Calculated properties

compound & symmetry & functional & heat of formation [eV/atom] & experiment \\
\hline
γ-diindium triselenide & - & HSE06+D3 & -0.62 & In2Se3 (phase not stated): formation enthalpy -326.4 kJ/mol, or -0.6766 eV/atom (298.15 K) \\
potassium magnesium indium telluride KMg$_{3}$In$_{5}$Te$_{12}$ & P1 & r2SCAN+rVV10 & -0.59 & - \\
lanthanum copper manganese oxide La$_{12}$Cu$_{11}$MnO$_{36}$ & P$\bar{1}$ & HSE06 & -2.07 & - \\
iridium zinc gallium silicide Ir$_{9}$Zn$_{5}$GaSi$_{3}$ & P$\bar{6}$m2 & r2SCAN & -0.25 & - \\